DFT results

| compound | symmetry | system | method | remark | result |
|---|---|---|---|---|---|
| Sb in place of one Ti atom 5.1 Å below the Si/Ti-terminated Ti5Si3(0001) surface | - | - | RPBE on rescaled rev-vdW-DF2 geometries | the same calculation in rev-vdW-DF2 missed its lab check on pure metals | E_subst for Sb replacing Ti, with μ(Sb) = E(SbH3, gas) − (3/2)E(H2, gas) and μ(Ti) = E(solid Ti) per atom 1.63 eV |
| o-hafnium(IV) oxide | Pca21 | (Si_Hf–O_i) defect complex, charge -1, spin 1/2, about C1 symmetry, nucleus: O with 1 O at 1.98 Å and 3 Hf at 2.03 to 2.19 Å, 1.98 Å from the atom with the most spin | hybrid DFT (HSE06) | this charge is never the stable one; the electron may be partly the host's own | p-projected spin magnetization within the atom's PAW sphere 0.399 electrons |
| alpha-Al2O3 | R-3c | Ca on Al's site next to Hf on Al's site, in its lowest form at each charge | hybrid DFT (HSE06) | the supercell may bias an open shell's anisotropy; not checked against measurements | change in formation energy per unit tensile biaxial strain in the (001) plane for charge state -1 with the Fermi level at the valence band maximum -858 meV/%; strain derivative of the defect formation energy under uniaxial tension along [100], charge state -1, Fermi level at the VBM -301 meV/% |
| bixbyite diindium trioxide | - | (V_In–V_O) defect complex, on the In site with 6 O neighbours at a mean 2.19 Å, net spin 1 μB at charge 0 and 0 μB at charge -1 | r²SCAN + one-dimensional multiphonon theory with HSE06 coupling | one charge is never the lowest (negative U); the host also self-traps holes; from an extrapolated curve; near or past the s-wave limit, so it only shows fast capture; such values missed their lab check badly, and real capture can be far faster | hole capture cross section by direct multiphonon emission at 300 K for the defect in charge state -1 8.3e-14 cm² |
| periclase (magnesium monoxide) | - | (Li_Mg–Sc_Mg) defect complex, charge +1, spin 1/2, about Cs symmetry, nucleus: Sc with 6 O at 2.06 to 2.13 Å, part of the defect, 3.6 Å from the atom with the most spin | DD-PBE0 on HSE06 geometries | transition-metal guests' couplings missed their lab check; HSE06, which gave the structure, may spread the hole too far | a_iso(⁴⁵Sc) -0.59 MHz; axial ⁴⁵Sc HFC parameter b (A∥ = A_iso + 2b) 0.34 MHz |
| V2N | P-31m | Sn on V's site, rich limits set by the pure elements or spontaneous vacancies, ignoring other compounds | optB86b-vdW on r²SCAN geometries | not checked against measurements | defect formation energy of dissolved Sn, V-rich chemical potentials, bulk Sn reference 4.34 eV; defect formation energy of dissolved Sn, N-rich chemical potentials, bulk Sn reference 2.70 eV |
| amorphous InGaZnO4 (a-InGaZnO4) | - | In atom (neighbours O at 2.12, 2.12, 2.13, 2.14 and 2.22 Å; nearest metal Zn at 3.12 Å; 5.06 Å from the defect) at an O vacancy with one H 4.1 Å away (charge 0; as H on metal; the missing O was bonded to 2 In, 1 Ga and 1 Zn; the metals nearest to the vacant site are In at 1.9 Å, In at 2.1 Å, Zn at 2.2 Å, Ga at 3.3 Å and Ga at 3.4 Å) | LAK on r²SCAN geometries | not checked against measurements; a learned potential made the glass; it may ionize in a larger cell; the isotropic part lacks core polarization; this form is never the stable one in HSE06 | ¹¹⁵In isotropic hyperfine coupling constant 93.0 MHz; A_min(¹¹⁵In) (hyperfine principal value of smallest magnitude) 92.0 MHz; ¹¹⁵In hyperfine coupling tensor principal component (intermediate in magnitude) 92.0 MHz; ¹¹⁵In A-tensor principal value (largest by absolute value) 94.0 MHz |
| the reaction Al(C2H5)(dmap)* → Al(C2H5)* + dmap* on Al/Cu-terminated η2-CuAl(001) (axes b < c < a) | - | dmap: 1-dimethylamino-2-propoxide | r²SCAN+rVV10//rev-vdW-DF2 | this method puts whole depositions too far uphill | energy of reaction with all species adsorbed separately 0.58 eV |
| hexagonal La2O3 | P-3m1 | N on O's site next to a vacancy of La, charge -3, spin 1/2, on the O site with 6 La at a mean 2.73 Å, about C1 symmetry, nucleus: La with 6 O at 2.28 to 2.84 Å and 1 N at 2.73 Å, 2.73 Å from the atom with the most spin, mean of 2 alike | hybrid DFT (HSE06) | the isotropic part lacks core polarization | lanthanum-139 principal hyperfine constant closest to zero -9.57 MHz; intermediate-magnitude principal value of the ¹³⁹La hyperfine tensor -17.0 MHz; largest-magnitude principal value of the ¹³⁹La hyperfine tensor -20.7 MHz |
| Ge(100)-(2×1) surface with every surface dimer terminated by one I per atom | - | etch step (*Ge)2(*GeI)GeI + H2O(g) + H2O(g) → (*Ge)2(*GeI)Ge(OH) + HI(g) + H2O(g) (H2O replacing I, with a second H2O as the proton's relay), 1.28 nm² cell | HSE06-D3(BJ)//r²SCAN+rVV10 | not checked against measurements | E_coads of both molecules before reaction (negative if bound) -0.57 eV; energy of the separated products relative to the separated reactants 0.95 eV; reaction energy before product desorption, relative to the separated reactants 0.29 eV; energy to desorb both gaseous products 0.66 eV |
| amorphous mixed oxide of indium, gallium and zinc in the atomic proportions 2:1:3 | - | O atom (bonded to 2 In and 1 Ga at 1.87 to 2.12 Å), defect-free, quenched sample 4 | r²SCAN with semicore states | such values missed their lab check; a learned potential made the glass; the sign means little, as η is near 1 | ¹⁷O quadrupole coupling C_Q (eQV_zz/h) 5.20 MHz |
| breaking of the Si–N bond of Si(NH2)2-NH by a water molecule with the aid of H3PO4 in aqueous medium (silicon nitride modeled as the ring cluster Si(NH2)2NH(SiH2NH)) | - | 3 further explicit waters, etchant at 1 mol/L, associative path | ωB97M-V/SMD//B3LYP-D4 | this method missed its lab check; in ωB97M-V/SMD it lies below a neighboring minimum, so is no barrier from that side | G_rel of the 2nd TS (H transfer, 25 °C, reference: reactants at infinite separation) -5.4 kJ mol⁻¹; TS4 Gibbs energy ΔG referenced to the separate reactants at 25 °C (transfer of hydrogen) -56.6 kJ mol⁻¹; free energy ΔG at 25 °C of transition state 5 (transfer of hydrogen) relative to the free reactants -79.6 kJ mol⁻¹ |
| a single Al adatom on Rh(111) | - | - | r²SCAN+rVV10 | this method missed its lab check on metal adatoms; the slab's magnetism may be an artefact | adsorption energy relative to the free atom (negative = bound) -4.746 eV |
| amorphous In-Zn oxide (In:Zn = 1:1) | - | O atom (neighbours Zn at 2.00 Å (which has 4 O), In at 2.05 Å (3 O), In at 2.18 Å (6 O), In at 2.26 Å (6 O); 3.74 Å from the defect) at an O vacancy holding one H (charge 0; as H on metal; the missing O was bonded to 2 In and 1 Zn; nearest metals Zn at 1.9 Å, In at 2.1 Å, In at 2.9 Å, In at 3.2 Å and In at 3.4 Å) | DFT (r2SCAN) | not checked against measurements; a learned potential made the glass; it may ionize in a larger cell; this form is never the stable one in HSE06 | ¹⁷O a_iso -37.9 MHz; smallest-magnitude principal value of the ¹⁷O hyperfine tensor -29.1 MHz; principal value of A(¹⁷O) with the second-largest magnitude -29.8 MHz; largest-magnitude principal value of the ¹⁷O hyperfine tensor -54.9 MHz |
| amorphous In-Zn-O with In:Zn = 1:3 | - | O atom (neighbours Zn at 1.96 Å (which has 4 O), In at 2.08 Å (5 O), In at 2.15 Å (6 O), Zn at 2.26 Å (4 O)), defect-free, quenched sample 5, 1 eV broadening, energy scale calibrated to ZnO's measured peak | r²SCAN with a full core hole | such values missed their lab check; a learned potential made the glass | O K-edge absorption threshold (taken at a cross-section of 0.25 Mb) 531.52 eV; intensity-weighted mean energy of the O K-edge absorption (528–548 eV) 538.08 eV; oxygen K-edge absorption peak energy (1st of 3 peaks) 534.0 eV; O K-edge XAS peak position (peak 2 of 3) 537.6 eV; energy position of peak 3 of 3 in the O K-edge absorption spectrum 541.2 eV |
| tetragonal N5Ta4 | I4/m | bound H–vacancy pair, with the vacancy on the N site,, the lowest of the inequivalent N sites, H next to 5 Ta | DFT (r2SCAN) | not checked against measurements | binding energy of interstitial hydrogen to the vacancy excluding ZPE (positive for attraction) 1.41 eV; ZPE-corrected binding energy of interstitial hydrogen to the vacancy (positive for attraction) 1.55 eV |
| amorphous Ga-Zn-O with Ga:Zn = 1:5 | - | H atom (neighbours Zn at 1.65 Å (which has 2 O), Zn at 1.79 Å (3 O); nearest O at 2.67 and 2.68 Å) at an O vacancy holding one H (charge 0; as H on metal; the missing O was bonded to 1 Ga and 3 Zn; nearest metals Zn at 1.6 Å, Ga at 1.9 Å, Zn at 2.3 Å, Zn at 2.3 Å and Ga at 3.2 Å) | LAK on r²SCAN geometries | a learned potential made the glass; it may ionize in a larger cell; this form is never the stable one in HSE06 | integrated s spin density within the atom's PAW sphere 0.052 electrons |
| cubic S3SeZn4 | P-43m | Pd_Zn, an ordered alloy | DFT (r2SCAN) | this charge state isn't settled | QTAIM charge of the Pd atom with the defect in the +1 charge state 0.50 e |
| amorphous mixed oxide of indium, gallium and zinc in the atomic proportions 1:3:2 | - | Ga atom (neighbours O at 1.83, 1.85, 1.86 and 1.87 Å; nearest metal Ga at 2.81 Å; 2.18 Å from the defect) at an O vacancy (charge +2; the missing O was bonded to 2 Ga and 1 Zn; nearest metals Ga at 2.0 Å, Zn at 2.2 Å, Ga at 2.2 Å, Ga at 2.9 Å and Ga at 2.9 Å) | DFT (r2SCAN) | such values missed their lab check; a learned potential made the glass | ⁷¹Ga C_Q 19.2 MHz; ηQ 0.26 |
| Ru(0001), with a quarter layer of O in hcp hollows (2×2) | - | Zn atom (in C2H5Zn; bonded to C, and to 3 Ru of the surface) of reacted ZnEt2 (split into C2H5Zn (on Ru) and C2H5 (on Ru)), coverage 0.57 per nm² | r²SCAN ΔSCF on r²SCAN+rVV10 geometries | not checked against measurements; other products may be lower | work-function-corrected Zn 2p3/2 core-level shift relative to Zn bonded to 2 C in gaseous ZnEt2 (adsorbate-free surface Φ added) -2.06 eV; initial-state part of the Zn 2p3/2 shift (relative to Zn bonded to 2 C in gaseous ZnEt2, after adding the adsorbate-free surface's work function) 0.96 eV; final-state (screening) part of the Zn 2p3/2 shift (relative to Zn bonded to 2 C in gaseous ZnEt2, after adding the adsorbate-free surface's work function) -3.02 eV |
| amorphous In-Ga-Zn oxide (In:Ga:Zn = 3:1:1) | - | Ga atom (bonded to 4 O; 2.91 Å from the defect) at interstitial H (charge +1; as a hydroxyl; nearest metals In at 2.6 Å, Ga at 2.7 Å, In at 2.7 Å, In at 2.8 Å and In at 2.8 Å) | HSE06 on r²SCAN geometries | such values missed their lab check; a learned potential made the glass; the sign means little, as η is near 1 | ⁷¹Ga C_Q 14.9 MHz |
| InAlP2 (P-4m2) with Cd on 12.5% of the In sites (1.4×10²¹ cm⁻³) | - | ordered alloy, periodic array of neutral dopants, at the undoped r2SCAN lattice, no spin-orbit coupling | HSE06 on r²SCAN geometries | not checked against measurements | number of delocalised holes introduced per dopant 1; theoretical forbidden energy gap of the dopant-free host 2.266 eV |
| oxygen vacancy near the a-SiO2/β-Ga2O3(-201) interface | - | 0.4 Å into the amorphous SiO2 from interface 2, at a site bonded to 2 Ga + 1 Si | TASK | one site in one model; the same calculation in HSE06 missed its lab check | effective electron correlation energy, U_eff, of the defect in charge state +1 0.59 eV |
| Re segregant at the Σ11 (113)[1-10] STGB in fcc Cu | - | one solute atom per 0.85 nm² | DFT-PBEsol | the same calculation in r2SCAN missed its lab check | solute segregation energy to the lowest-energy site from a substitutional site in bulk Cu (negative if bound) -0.11 eV |
| β-gallium sesquioxide | - | P_O, on the O site with 3 Ga neighbours at a mean 1.91 Å, net spin 0 μB at charge +3 and 1 μB at charge +2, in a metastable form at charge +3 | DFT (r2SCAN) | it has rearranged away from the named sites; one charge is never the lowest (negative U); from an extrapolated curve; such values missed their lab check | reorganization energy in charge state +2, from the optimized geometry of charge state +3 1.96 eV; Huang–Rhys S of the final charge state +2 after a vertical transition at the geometry of charge state +3 52 |
| amorphous In-Ga-Zn oxide (In:Ga:Zn = 1:2:1) | - | O atom (bonded to 1 In, 1 Ga and 1 Zn; to 1 In and 2 Ga without the defect; 3.28 Å from the defect) at interstitial H (charge -1; as a hydroxyl; nearest metals Ga at 2.4 Å, Ga at 2.5 Å, In at 3.1 Å, Ga at 3.3 Å and Ga at 3.3 Å) | LAK on r²SCAN geometries | such values missed their lab check; a learned potential made the glass; metals trap two of the electrons, and in HSE06 such forms are almost never as stable as charge +1; includes a lasting rearrangement of the glass | ¹⁷O quadrupole coupling C_Q (eQV_zz/h) 3.96 MHz |
| amorphous mixed oxide of indium, gallium and zinc in the atomic proportions 4:1:1 | - | O atom (neighbours In at 2.15 Å (which has 4 O), In at 2.22 Å (5 O), In at 2.27 Å (6 O), In at 2.31 Å (6 O); 2.85 Å from the defect) at an O vacancy with one H 2.9 Å away (charge 0; as H on metal; the missing O was bonded to 3 In and 1 Zn; the metals nearest to the vacant site are In at 2.1 Å, In at 2.2 Å, Zn at 2.3 Å, In at 2.3 Å and In at 3.6 Å) | DFT (r2SCAN) | a learned potential made the glass; it may ionize in a larger cell; this form is never the stable one in HSE06 | integrated s spin density within the atom's PAW sphere 0.005 electrons; p-projected spin density integrated over the atomic PAW sphere 0.045 electrons |
| orthorhombic NiSi (nickel monosilicide) | Pnma | Sc_Ni | DFT (r2SCAN) | - | q_Bader(Sc) 1.40 e; atomic magnetic moment of scandium 0 Bohr magnetons; relaxation volume ΔV_rel 13.7 Å³; d_min(Sc-Si) 2.50 Å; d_min(Sc-Ni) 2.59 Å |
| amorphous In-Zn-O with In:Zn = 2:1 | - | In atom (neighbours O at 2.08, 2.08, 2.09, 2.21 and 2.25 Å; nearest metal In at 3.14 Å; 2.89 Å from the defect) at interstitial H (charge +1; as a hydroxyl; nearest metals Zn at 2.4 Å, In at 2.6 Å, Zn at 2.8 Å, In at 2.9 Å and In at 2.9 Å) | r²SCAN ΔSCF | not checked against measurements; a learned potential made the glass; without the cell's charged background, about 0.2 eV higher per unit of positive charge | ΔBE(In 3d) relative to the In mean in the defect-free film 0.24 eV |
| amorphous In-Ga-Zn oxide (In:Ga:Zn = 10:1:1) | - | In atom (bonded to 5 O at 2.07 to 2.18 Å), defect-free, quenched sample 6 | LAK on r²SCAN geometries | such values missed their lab check, which had only other elements; a learned potential made the glass | ¹¹⁵In nuclear quadrupole coupling constant (C_Q) -128 MHz |
| wurtzite aluminium nitride | - | Pd_Al, charge -3, no free-carrier scattering, 1e20 defects/cm³, averaged over directions | r²SCAN + T-matrix and Boltzmann transport | this method missed its lab check on dopants that give free carriers; the defect's scattering is probably a little low | lattice thermal conductivity at 300 K with defect scattering from force-constant changes only 132 W m-1 K-1 |
| c-boron nitride | - | Ta_i, in the growth that favours it most, with chemical potentials relative to the elements of -0.92 eV for Ta | r²SCAN with HSE06 band edges | a lower state may be missing; not converged with the cell's size; the guest may have taken a host atom's site; not checked against measurements | E_f(q = +1, EF = E_VBM) 16.69 eV; E_f(q = 0, EF = E_VBM) 20.41 eV; defect formation energy E^f for a mid-gap Fermi level 19.59 eV |